DFT results

Q: What does DFT (r2SCAN) give for Cu4 Pt10 Ta1 (I4/m)?
A: The shear modulus is 78 GPa and the Young's modulus E is 212 GPa.

Q: What does r²SCAN+rVV10 give for Cs1 Ge3 Ni4 (P4/mmm)?
A: The ρ is 6.63 g/cc, the formation energy with respect to competing phases is 168 meV atom⁻¹, the cohesion energy is 4.20 eV/atom and the total density of states (TDOS) at EF is 0.50 per eV per atom.